Computed values

compound & symmetry & case & method & remark & result \\
\hline
pyrochlore Y2Ge2O7 & Fd-3m, #227 & Zr_Y center, growth conditions most conducive to defect formation & r²SCAN with HSE06 band edges & further charges may be stable & defect formation energy with EF halfway between the VBM and CBM -0.17 eV \\
LaPdSbO6 & P312, #149 & La_Pd center & r²SCAN with HSE06 band edges & further charges may be stable & number of unpaired spins in charge state 0 1; number of unpaired spins in charge state -1 0.00 \\
zinc-blende ZnTe & - & Pt_i migration, q = 0 & RPA+ on HSE06's orbitals & this method missed its lab check & 3D migration barrier 0.56 eV \\
Na2Sb4O7 & C2/c & Sn on Sb's site, site 8f at 0.14 0.25 0.68 & r²SCAN with HSE06 band edges & - & number of unpaired spins in charge state +1 0.00; number of unpaired spins in charge state 0 1; number of unpaired spins in charge state -1 0.00 \\
Cu2CdGeTeSe3 & Cm, #8 & (110) surface, terminated by half a plane of Te, with Cd beneath, from the bulk band edges & r²SCAN+rVV10 & - & electron affinity χ 4.38 eV \\
Sc5ZrNi4 & P4/mmm & (001) surface, ending in Zr over Sc and, on the other side, ending in Sc over Ni, Sc, Ni, Sc, Ni, Sc and Ni & r2SCAN & - & surface energy γ̄ (mean of top and bottom surfaces) 1.40 J/m2; mean tensile surface stress averaged over in-plane directions 1.3 N/m \\
Fe2TiAl & Fm-3m & (100) surface, ending in 2 Fe over TiAl & r2SCAN & - & E_vac − EF 4.06 eV \\
MAX-phase Ti2GaN & - & (10-11) surface, terminated by half a plane of N, with Ga beneath & r2SCAN & - & γ_surf 1.97 J/m2 \\